DFT results

DFT-r2SCAN gives a Rh_Ag center in Ag in No. 225 (108-atom host supercell) a μ(Rh) of 0.00 μB. DFT-r2SCAN gives Zr-site Rh in amorphous Cu50Zr50 (unweighted average over sites) (remark: a learned potential made the glass) a magnetic moment per Rh atom of 0.0 μB and a distance between Rh and the closest atom of 2.67 angstrom.